The (11-20) face of Si4CGe3 (space group P3m1, No. 156) (film thickness 5.5 Å) was studied in PBEsol, where its work function Φ equals 4.79 eV.
Within MACE-MPA-0 (machine-learned potential), Mo2TaNbAs6 (space group Cm, No. 8) is found to have a mean atomic volume of 18.3 A^3/atom.
Within r2SCAN+D4+SOC, a nanosheet of InGa3Se3S (space group Pm, No. 6) (2 ML) (remark: doubtful) is found to have a CBM depth below vacuum of 3.73 eV.
Within PBEsol, a cadmium dopant on a magnesium site in MgLa2N2 (space group I4/mmm, No. 139) (sublattice concentration 1/5) is found to have a ΔE_sub of 0.29 eV.